{"formula": "ReBO4", "sg": "I41/amd", "xc": "r2SCAN", "calculated density [g cm⁻³]": 8.21, "decomposition energy ΔE_d (compound minus competing phases) [meV atom⁻¹]": 313, "atomisation energy per atom [eV per atom]": 5.93}
{"formula": "PbF2", "sg": "Fm-3m", "xc": "r2SCAN", "calculated density [g cm⁻³]": 7.83, "decomposition energy ΔE_d (compound minus competing phases) [meV atom⁻¹]": -199, "atomisation energy per atom [eV per atom]": 4.06, "measured": "density = 7.68 g/cm³ (cubic); PbF2 (phase not stated): cohesive energy = 3.51 eV per atom (heats of formation)"}
{"formula": "rhombohedral scandium bromide (ScBr3)", "sg": "R-3c, No. 167", "xc": "PBEsol", "calculated density [g cm⁻³]": 4.21, "decomposition energy ΔE_d (compound minus competing phases) [meV atom⁻¹]": 83, "measured": "ScBr3 (R-3): density = 3.914 g/cm³"}
{"formula": "tetragonal LiO6ReSr2", "sg": "I4/m, No. 87", "xc": "r2SCAN", "calculated density [g cm⁻³]": 6.34, "decomposition energy ΔE_d (compound minus competing phases) [meV atom⁻¹]": -26, "atomisation energy per atom [eV per atom]": 5.52}